Simulation summary

Formula; Space group; System; Functional; Remark; Result
MnAlSi; No. 43; -; r2SCAN+rVV10; -; mean atomic volume 12 Å3/atom
BaPt₃Si; No. 99; -; r2SCAN; -; ρ(300 K) 14 μΩ cm
In₂Al₃Sb₅; No. 36; -; DD-r2SCANH with spin-orbit coupling; -; calculated band gap 1.2 eV
GaGeAsS; No. 187; carriers: holes; full matrix elements in PBEsol, on HSE06's bands; -; hole mobility calculated with full matrix elements 290 cm² V⁻¹ s⁻¹
Pb₂GeTeSe₂; No. 156; -; HSE06; -; calculated smallest valence-to-conduction band separation at the same k-point 0.89 eV
ThRuC2; Amm2; -; r2SCAN+rVV10; -; heat of formation -0.3 eV per atom
TaNbC₂; No. 194; -; Eliashberg theory (on r2SCAN's linear response, with PBEsol's spin-orbit correction); -; "r2SCAN electronic specific heat coefficient γ, including any spin-orbit correction 2.11 mJ/(mol K²); r2SCAN superconducting critical temperature from the anisotropic Eliashberg equations with any spin–orbit coupling (SOC) correction applied 0.0 K; electron-phonon coupling constant λ 0.30; r2SCAN superconducting transition temperature from isotropic Eliashberg theory including any spin-orbit correction 0.0 K; λ⟨ω²⟩ (r2SCAN, with any SOC correction) 633 meV²; r2SCAN logarithmically averaged phonon energy ħω_log, with the spin-orbit coupling correction if any 30.2 meV"
Mn₃Te; No. 59; -; r2SCAN; -; "volumetric mass density 5.80 g/cm^3; ΔE vs. competing phases 137 meV per atom; cohesion energy 3.16 eV per atom; DOS at E_F 0.34 per eV per atom"
Sm₇Mn₉O₂₈; No. 6; temperature: 300; r2SCAN+U; -; "r2SCAN+U BTE 4ph share of heat-carrying phonon scattering at T = 300 K 10.4 %; MFP above which phonons contribute half of κ_L at 300 K from the Boltzmann transport equation with r²SCAN+U 15.1 nm"
WO2(SeO3); P21/c; -; r2SCAN+D4; -; calculated band gap 2.7 eV
ScNb4B6P2; P-6m2; (10-15) surface; r2SCAN; -; surface formation energy 2.3 J/m2
Rb₄Ga₄Ge₁₉; No. 218; temperature: 300; Boltzmann equation in PET-MAD, on a structure that the potential relaxed and DFT didn't; -; "Tr(κ_L)/3 at 300 K (BTE, ML interatomic potential) 1.95 W/(m·K); κ_ph at 300 K along the most thermally conductive direction, from the BTE using a machine learning potential (MLP) 1.95 W/(m·K); min. principal κ_L (300 K, BTE, MLIP) 1.95 W/(m·K); κ_ph anisotropy ratio (max/min, 300 K, MLFF + BTE) 1.00; average isotopically pure lattice thermal conductivity at 300 K (BTE, machine-learning potential) 1.99 W/(m·K); average phonon linewidth-to-frequency ratio at 300 K from the Boltzmann transport equation with a machine-learned interatomic potential 2.21 %"
K5V10O27F; Pm; -; r2SCAN; -; heat of formation -2.5 eV per atom
LuVRh2SbAs; P-4m2; temperature: 300; Boltzmann equation in r2SCAN; -; "directionally averaged lattice thermal conductivity κ_L at 300 K from the r2SCAN phonon BTE 9.15 W/(m·K); smallest principal value of the lattice thermal conductivity tensor at 300 K from the Boltzmann transport equation with r²SCAN 8.31 W/(m·K); κ_L anisotropy (max/min) at 300 K from the r²SCAN phonon BTE 1.15; average relative linewidth ⟨Γ/ω⟩ at 300 K from the r2SCAN phonon Boltzmann equation 0.69 %; fraction of the phonon thermal conductivity carried by interband tunneling at 300 K (r2SCAN BTE) 0.82 %"
Cu₂Ta₄O₁₁; No. 15; -; r2SCAN+U; -; calculated smallest valence-to-conduction band separation at the same k-point 2.24 eV
DyFe₃Te₄; No. 12; -; r2SCAN; 4f levels left out; calculated band gap 0.0 eV
Nb₂S₃I₄; No. 5; -; r2SCAN+D4; -; "modulus of rigidity (G) 6 GPa; modulus of elasticity 14 GPa"
ZnAl3GeN5; P1; -; r2SCAN; -; "optical permittivity ε_opt 4.67; lowest optical phonon frequency at Γ 156 cm^-1; maximum phonon frequency ω_max at Γ (with NAC) 880 cm^-1; average frequency of the IR-active modes 543 cm^-1"
MgHgSe₂; No. 122; -; r2SCAN; -; total magnetic moment per atom 0.0 μ_B/atom
Li₄Ta₂O₇; No. 2; -; HSE06; -; calculated band gap 5.6 eV
BaThAsP; No. 160; temperature: 300; Boltzmann equation in PET-MAD, on a structure that the potential relaxed and DFT didn't; -; "Tr(κ_L)/3 at 300 K (BTE, ML interatomic potential) 6.05 W/(m·K); κ_ph at 300 K along the most thermally conductive direction, from the BTE using a machine learning potential (MLP) 6.65 W/(m·K); min. principal κ_L (300 K, BTE, MLIP) 4.83 W/(m·K); κ_ph anisotropy ratio (max/min, 300 K, MLFF + BTE) 1.38; average isotopically pure lattice thermal conductivity at 300 K (BTE, machine-learning potential) 6.08 W/(m·K); average phonon linewidth-to-frequency ratio at 300 K from the Boltzmann transport equation with a machine-learned interatomic potential 0.92 %"
LuFeCoSi₂; No. 119; -; r2SCAN; -; "volumetric mass density 8.18 g/cm^3; ΔE vs. competing phases 20 meV per atom; cohesion energy 5.25 eV per atom; DOS at E_F 0.41 per eV per atom"
NaScTiO4; Pnma; -; an independent-particle absorption spectrum (r2SCAN, shifted to HSE06's gap); -; "birefringence Δn at 589 nm for a photon energy below the direct gap 0.147; refractive index at 589 nm (for photon energies below the direct gap) 2.12; calculated offset of the absorption edge above E_g 0.08 eV; birefringence (λ = 589 nm) 0.147; RI at 589 nm 2.12"
Sr₂TiO₃; No. 71; -; r2SCAN; -; mean atomic volume 15 Å3/atom
BaCuGe₂O₆; No. 61; temperature: 300; Boltzmann equation in PET-OMat, on a structure that the potential relaxed and DFT didn't; -; "Tr(κ_L)/3 at 300 K (BTE, ML interatomic potential) 1.27 W/(m·K); κ_ph at 300 K along the most thermally conductive direction, from the BTE using a machine learning potential (MLP) 1.52 W/(m·K); min. principal κ_L (300 K, BTE, MLIP) 1.03 W/(m·K); κ_ph anisotropy ratio (max/min, 300 K, MLFF + BTE) 1.48; average isotopically pure lattice thermal conductivity at 300 K (BTE, machine-learning potential) 1.27 W/(m·K); average phonon linewidth-to-frequency ratio at 300 K from the Boltzmann transport equation with a machine-learned interatomic potential 3.64 %"
NaAlSn₅; No. 36; -; Boltzmann equation in r2SCAN+rVV10; -; average relative linewidth ⟨Γ/ω⟩ at 300 K from the r2SCAN phonon Boltzmann equation 16.43 %
ZnAl2Zr7N11; Cm; -; r2SCAN; -; total magnetic moment per atom 0.0 μ_B/atom
GaAlSi₂As₂; No. 186; -; r2SCAN+rVV10; -; calculated smallest valence-to-conduction band separation at the same k-point 1.42 eV
KNaRuOsO₆; No. 148; -; r2SCAN+rVV10; -; "modulus of rigidity (G) 47 GPa; modulus of elasticity 124 GPa"
MgHgCd₂Se₄; No. 121; -; r2SCAN+rVV10; -; heat of formation -0.8 eV per atom
CuSc2InS4; R3m; -; r2SCAN; -; heat of formation -1.5 eV per atom
magnesium sulphide; No. 194; -; r2SCAN+rVV10; -; "modulus of rigidity (G) 23 GPa; modulus of elasticity 62 GPa"